Measurements on Ag (Fm-3m) find a mean surface energy of 1.14 J/m². At the DFT-r2SCAN level, the (001) surface plane of silver (Ag) (6.2 Å thin film) shows a surface energy σ of 1.0 J m-2.
At the r2SCAN+D3(BJ) level, the (110) surface plane of zinc blende aluminum nitride (4.7 Å thin film) (remark: doubtful: it includes the strain energy of another functional's geometry) shows a surface energy σ of 2.8 J m-2.
At the PET-MAD-S 1.6 (machine-learned potential) level, the (11-20) surface of InGaAlP3 in P3m1 (7.9 Å film) shows a surface energy σ of 0.8 J m-2.
At the MACE-MPA-0 (machine-learned potential) level, the (010) surface plane of Mg₃ZnO₄ in C2/m, no. 12 (7.5 Å thin film) shows a surface energy σ of 1.9 J m-2.
At the DFT (LDA) level, the (100) surface plane of Al₅P₄As in I-4, no. 82 (13.2 Å thin film) (remark: doubtful: it includes the strain energy of another functional's geometry) shows a surface energy σ of 1.7 J m-2.
At the DFT-PBE level, the (10-10) surface plane of K₂Sb₂HfS₆ in P-3, no. 147 (5.9 Å thin film) (remark: doubtful: it includes the strain energy of another functional's geometry) shows a surface energy σ of 0.4 J m-2.
According to DFT-r2SCAN, the (100) surface plane of gallium antimonide (GaSb) in I-4m2, no. 119 (11.1 Å thin film) (remark: doubtful: it includes the strain energy of another functional's geometry) has a surface energy σ of 0.3 J m-2.
At the DFT-r2SCAN level, the (010) surface plane of Sc₂InGaN₄ in P2₁/m, no. 11 (7.9 Å thin film) (remark: doubtful: it includes the strain energy of another functional's geometry) shows a surface energy σ of 2.3 J m-2.
At the MACE-MPA-0 (machine-learned potential) level, the (110) surface of FeCoPt2 in Pmmm (4.3 Å film) shows a surface energy σ of 1.7 J m-2.
According to vdW-DF-C09, the (010) surface plane of TiNbO₄ in Cmmm, no. 65 (3.4 Å thin film) has a surface energy σ of 1.4 J m-2.
At the PET-OMAD-S (machine-learned potential) level, the (111) surface of Cs2SnI6 in Fm-3m (20.0 Å film) shows a surface energy σ of 0.0 J m-2.
According to SevenNet-0 (machine-learned potential), the (11-20) surface of InScZnO4 in R3m (5.1 Å film) has a surface energy σ of 1.0 J m-2.
According to DFT-PBEsol, the (100) surface plane of ZrNiSi₂ in Pmn2₁, no. 31 (5.8 Å thin film) has a surface energy σ of 1.7 J m-2.
According to MACE-MPA-0 (machine-learned potential), the (100) surface plane of CoPdNiSi₆ in Imm2, no. 44 (7.7 Å thin film) has a surface energy σ of 1.2 J m-2.
According to DFT-PBEsol, the (11-20) surface plane of NiFe in P-6m2, no. 187 (7.4 Å thin film) has a surface energy σ of 2.6 J m-2.
According to PET-OMat-S (machine-learned potential), the (010) surface of Ni2GeSi in Pmn21 (16.0 Å film) has a surface energy σ of 1.5 J m-2.